Compound, Space group, Theory, Result
Cu2Ge2AsP3, C2, DFT-r2SCAN, √⟨u²⟩ per Cartesian component for Cu at 298 K 0.099 Å; √⟨u²⟩ per Cartesian component for Ge at 298 K 0.094 Å; √⟨u²⟩ per Cartesian component for As at 298 K 0.094 Å; √⟨u²⟩ per Cartesian component for P at 298 K 0.094 Å
Y2(CO3)3, I213, DFT-r2SCAN, √⟨u²⟩ per Cartesian component for Y at 298 K 0.080 Å; √⟨u²⟩ per Cartesian component for C at 298 K 0.100 Å; √⟨u²⟩ per Cartesian component for O at 298 K 0.124 Å
FeNbF6, P-1, r²SCAN+U, √⟨u²⟩ per Cartesian component for Fe at 298 K 0.108 Å; √⟨u²⟩ per Cartesian component for Nb at 298 K 0.099 Å; √⟨u²⟩ per Cartesian component for F at 298 K 0.144 Å
Cd2ZnS3, Imm2, DFT-r2SCAN, √⟨u²⟩ per Cartesian component for Cd at 298 K 0.127 Å; √⟨u²⟩ per Cartesian component for Zn at 298 K 0.117 Å; √⟨u²⟩ per Cartesian component for S at 298 K 0.110 Å
MnIn2Se3S, P1, r²SCAN+rVV10, √⟨u²⟩ per Cartesian component for Mn at 298 K 0.127 Å; √⟨u²⟩ per Cartesian component for In at 298 K 0.122 Å; √⟨u²⟩ per Cartesian component for Se at 298 K 0.120 Å; √⟨u²⟩ per Cartesian component for S at 298 K 0.122 Å
CuCdAlTe3, Cm, r²SCAN+rVV10, √⟨u²⟩ per Cartesian component for Cu at 298 K 0.137 Å; √⟨u²⟩ per Cartesian component for Cd at 298 K 0.139 Å; √⟨u²⟩ per Cartesian component for Al at 298 K 0.112 Å; √⟨u²⟩ per Cartesian component for Te at 298 K 0.111 Å
ordered CdTe0.5Se0.5, R3m, r²SCAN+rVV10, √⟨u²⟩ per Cartesian component for Cd at 298 K 0.161 Å; √⟨u²⟩ per Cartesian component for Te at 298 K 0.147 Å; √⟨u²⟩ per Cartesian component for Se at 298 K 0.136 Å
TiV2MoO6, R3, r²SCAN+U, √⟨u²⟩ per Cartesian component for Ti at 298 K 0.066 Å; √⟨u²⟩ per Cartesian component for V at 298 K 0.064 Å; √⟨u²⟩ per Cartesian component for Mo at 298 K 0.058 Å; √⟨u²⟩ per Cartesian component for O at 298 K 0.074 Å
CaBi2HfO6, R3, DFT-r2SCAN, √⟨u²⟩ per Cartesian component for Ca at 298 K 0.086 Å; √⟨u²⟩ per Cartesian component for Bi at 298 K 0.091 Å; √⟨u²⟩ per Cartesian component for Hf at 298 K 0.075 Å; √⟨u²⟩ per Cartesian component for O at 298 K 0.099 Å
Cu2HgSnSeS3, Cm, DFT-r2SCAN, √⟨u²⟩ per Cartesian component for Cu at 298 K 0.137 Å; √⟨u²⟩ per Cartesian component for Hg at 298 K 0.149 Å; √⟨u²⟩ per Cartesian component for Sn at 298 K 0.099 Å; √⟨u²⟩ per Cartesian component for Se at 298 K 0.107 Å; √⟨u²⟩ per Cartesian component for S at 298 K 0.107 Å
Sr2YGaS5, Cmc2_1, DFT-r2SCAN, √⟨u²⟩ per Cartesian component for Sr at 298 K 0.107 Å; √⟨u²⟩ per Cartesian component for Y at 298 K 0.089 Å; √⟨u²⟩ per Cartesian component for Ga at 298 K 0.096 Å; √⟨u²⟩ per Cartesian component for S at 298 K 0.097 Å
Ba2MgSnS5, Cmc21, r²SCAN+rVV10, √⟨u²⟩ per Cartesian component for Ba at 298 K 0.105 Å; √⟨u²⟩ per Cartesian component for Mg at 298 K 0.119 Å; √⟨u²⟩ per Cartesian component for Sn at 298 K 0.104 Å; √⟨u²⟩ per Cartesian component for S at 298 K 0.115 Å
NaVO2F2, P21, DFT-r2SCAN, √⟨u²⟩ per Cartesian component for Na at 298 K 0.122 Å; √⟨u²⟩ per Cartesian component for V at 298 K 0.087 Å; √⟨u²⟩ per Cartesian component for O at 298 K 0.122 Å; √⟨u²⟩ per Cartesian component for F at 298 K 0.118 Å
Mg3Al2Se6, R3, r²SCAN+rVV10, √⟨u²⟩ per Cartesian component for Mg at 298 K 0.125 Å; √⟨u²⟩ per Cartesian component for Al at 298 K 0.110 Å; √⟨u²⟩ per Cartesian component for Se at 298 K 0.116 Å
Zn4MnSe5, R3m, DFT-r2SCAN, √⟨u²⟩ per Cartesian component for Zn at 298 K 0.116 Å; √⟨u²⟩ per Cartesian component for Mn at 298 K 0.125 Å; √⟨u²⟩ per Cartesian component for Se at 298 K 0.104 Å
Cu2CdSnTe3S, Cm, r²SCAN+rVV10, √⟨u²⟩ per Cartesian component for Cu at 298 K 0.140 Å; √⟨u²⟩ per Cartesian component for Cd at 298 K 0.134 Å; √⟨u²⟩ per Cartesian component for Sn at 298 K 0.108 Å; √⟨u²⟩ per Cartesian component for Te at 298 K 0.112 Å; √⟨u²⟩ per Cartesian component for S at 298 K 0.111 Å